crystal & symmetry & theory & elastic tensor component C$_{33}$ [GPa] & elastic tensor component C$_{44}$ [GPa] & Poisson's ratio from the Hill-averaged bulk and shear moduli & speed of sound (longitudinal, polycrystalline) [km/s] & polycrystalline transverse sound velocity [km/s] & Debye temperature from elastic constants [K] \\
\hline
ZrMoTe$_8$ & P422 & DFT-PBE & 71.16 & 12.78 & 0.235 & 3.032 & 1.784 & 188.8 \\